Calculated properties

compound  space group  system  functional  remark  result
Mo3Au2  I4/mmm  in the unit cell of Nb3Au2  r2SCAN meta-GGA  -  mean distance to the nearest neighbour 2.743 Å; mean distance from the Mo site to its 14 nearest neighbours 2.995 Å
Mo2S3  P21/m  +1.5% uniaxial strain along [010], other dimensions held  r2SCAN meta-GGA  -  mean distance to the nearest neighbour 2.385 Å; shortest distance from S to its first shell of neighbours 2.322 Å; longest distance from S to its first shell of neighbours 2.699 Å
Sr2ZnO3  P-3m1  in the unit cell of Ca2ZnO3  DFT (PBEsol)  -  mean distance to the nearest neighbour 2.265 Å; mean distance from the Sr site to its 6 nearest neighbours 2.385 Å
TaV3Ni4  Pmm2  on the lattice of TaV3Pd4  r2SCAN meta-GGA  -  mean distance to the nearest neighbour 2.556 Å; mean distance from the Ni site to its 14 nearest neighbours 2.848 Å
Co5Al  P4/mmm  in the unit cell of Pt5Al  DFT (PBEsol)  -  mean distance to the nearest neighbour 2.633 Å; mean distance from the Co site to its 12 nearest neighbours 2.727 Å
ordered In0.2Ga0.8P0.4As0.6  Imm2  under uniaxial strain of -3% in the [010] direction, other dimensions fixed  HSE06 hybrid DFT  -  mean distance to the nearest neighbour 2.391 Å; shortest distance from As to its first shell of neighbours 2.412 Å; longest distance from As to its first shell of neighbours 2.574 Å
Ti3AlC2 MAX phase  -  [1-100]–[0001] shear strain: +3%  r2SCAN meta-GGA  -  mean distance to the nearest neighbour 2.212 Å; shortest distance from Al to its first shell of neighbours 2.838 Å; longest distance from Al to its first shell of neighbours 3.069 Å
Rh5Ni  Cmmm  in the unit cell of Rh5Pt  r2SCAN meta-GGA  -  mean distance to the nearest neighbour 2.688 Å; mean distance from the Ni site to its 12 nearest neighbours 2.693 Å
RuPdNi2B2  Fmm2  biaxially strained by -2.4% in the (010) plane, cell otherwise fixed  r2SCAN meta-GGA  -  mean distance to the nearest neighbour 2.172 Å; shortest distance from Pd to its first shell of neighbours 2.239 Å; longest distance from Pd to its first shell of neighbours 2.782 Å
WSeTe  P63mc  in the unit cell of ReSeTe  r²SCAN+D3(BJ)  -  mean distance to the nearest neighbour 2.624 Å; mean distance from the W site to its 6 nearest neighbours 2.649 Å
CH4  I-43m  at 1.5 GPa  HSE06+D3  -  mean distance to the nearest neighbour 1.087 Å; shortest distance from C to its first shell of neighbours 1.087 Å; longest distance from C to its first shell of neighbours 1.087 Å
YLuAl2O6  P4/mmm  in the unit cell of LaLuAl2O6  HSE06 hybrid DFT  -  mean distance to the nearest neighbour 2.010 Å; mean distance from the Y site to its 12 nearest neighbours 2.630 Å
CdZnSnO4  Pmma  under uniaxial strain of -3% in the [001] direction, other dimensions fixed  r2SCAN meta-GGA  -  mean distance to the nearest neighbour 2.015 Å; shortest distance from Sn to its first shell of neighbours 1.961 Å; longest distance from Sn to its first shell of neighbours 2.133 Å
Cs2CuBrCl6  I4/mmm  [001]–[100] shear strain: +4.5%  HSE06 hybrid DFT  -  mean distance to the nearest neighbour 2.537 Å; shortest distance from Cs to its first shell of neighbours 3.706 Å; longest distance from Cs to its first shell of neighbours 4.069 Å
HfSiO4  I41/amd  +1% biaxial strain in the (001) plane, other dimensions held  HSE06 hybrid DFT  -  mean distance to the nearest neighbour 1.712 Å; shortest distance from Hf to its first shell of neighbours 2.135 Å; longest distance from Hf to its first shell of neighbours 2.250 Å
Zr2FeIn3  P63/mmc  in the unit cell of Zr2FeAl3  DFT (PBEsol)  -  mean distance to the nearest neighbour 2.691 Å; mean distance from the In site to its 12 nearest neighbours 2.803 Å
Ba2TiBiSe6  R-3  on the lattice of Sr2TiBiSe6  r2SCAN meta-GGA  -  mean distance to the nearest neighbour 2.696 Å; mean distance from the Ba site to its 6 nearest neighbours 3.369 Å
rock-salt NaCl  Fm-3m  biaxially strained by +2.25% in the (110) plane, cell otherwise fixed  DFT (PBEsol)  -  mean distance to the nearest neighbour 2.837 Å; shortest distance from Na to its first shell of neighbours 2.837 Å; longest distance from Na to its first shell of neighbours 2.868 Å
BP  P63/mmc  biaxially strained by +1.5% in the (0001) plane, cell otherwise fixed  r²SCAN+rVV10  -  mean distance to the nearest neighbour 1.875 Å; shortest distance from P to its first shell of neighbours 1.875 Å; longest distance from P to its first shell of neighbours 1.875 Å
Mn3Co2Pt3Ni4  P2/m  +3.38% shear strain between [100] and [010]  DFT (PBEsol)  -  mean distance to the nearest neighbour 2.519 Å; shortest distance from Pt to its first shell of neighbours 2.523 Å; longest distance from Pt to its first shell of neighbours 2.663 Å
AgBi  Cmcm  in the unit cell of AgSn  r2SCAN meta-GGA  -  mean distance to the nearest neighbour 2.871 Å; mean distance from the Bi site to its 7 nearest neighbours 2.998 Å
V5Ge  Cmmm  biaxially strained by +1.5% in the (100) plane, cell otherwise fixed  r2SCAN meta-GGA  -  mean distance to the nearest neighbour 2.591 Å; shortest distance from V to its first shell of neighbours 2.567 Å; longest distance from V to its first shell of neighbours 3.193 Å
TaNO  C2/m  biaxially strained by +1.6% in the (100) plane, cell otherwise fixed  HSE06 hybrid DFT  -  mean distance to the nearest neighbour 1.955 Å; shortest distance from O to its first shell of neighbours 1.924 Å; longest distance from O to its first shell of neighbours 1.998 Å
BaRhO6Br  P312  in the unit cell of BaRhO6I  r2SCAN meta-GGA  doubtful: two programs disagree under PBEsol  mean distance to the nearest neighbour 2.009 Å; mean distance from the Br site to its 6 nearest neighbours 1.913 Å
kyanite (Al2SiO5)  P-1  -3.6% biaxial strain in the (100) plane, other dimensions held  r2SCAN meta-GGA  -  mean distance to the nearest neighbour 1.690 Å; shortest distance from Al to its first shell of neighbours 1.780 Å; longest distance from Al to its first shell of neighbours 1.940 Å
Mg3Pd4Ga2  P-3m1  biaxially strained by +2.4% in the (0001) plane, cell otherwise fixed  r2SCAN meta-GGA  -  mean distance to the nearest neighbour 2.672 Å; shortest distance from Mg to its first shell of neighbours 2.665 Å; longest distance from Mg to its first shell of neighbours 3.342 Å
TlYbBr3  Pm-3m  -  HSE06 hybrid DFT  doubtful: two programs disagree under PBEsol  mean distance to the nearest neighbour 3.047 Å; lattice constant a 5.628 Å; mean distance from the Tl site to its 12 nearest neighbours 3.979 Å
Ni5CdP  P4/mmm  in the unit cell of Ni5InP  r2SCAN meta-GGA  -  mean distance to the nearest neighbour 2.324 Å; mean distance from the Cd site to its 12 nearest neighbours 2.627 Å
MoRu8  I4/mmm  in the unit cell of MoNi8  DFT (PBEsol)  -  mean distance to the nearest neighbour 2.469 Å; mean distance from the Ru site to its 12 nearest neighbours 2.481 Å
AsSb5  Cm  -2.4% biaxial strain in the (001) plane, other dimensions held  r²SCAN+D3(BJ)  -  mean distance to the nearest neighbour 2.758 Å; shortest distance from As to its first shell of neighbours 2.664 Å; longest distance from As to its first shell of neighbours 2.688 Å
Y2AuCu  Pmc21  in the unit cell of La2AuCu  r2SCAN meta-GGA  -  mean distance to the nearest neighbour 2.948 Å; mean distance from the Y site to its 7 nearest neighbours 3.164 Å
foordite (SnNb2O6)  -  under uniaxial strain of -3.6% in the [100] direction, other dimensions fixed  r2SCAN meta-GGA  -  mean distance to the nearest neighbour 1.903 Å; shortest distance from O to its first shell of neighbours 1.835 Å; longest distance from O to its first shell of neighbours 2.220 Å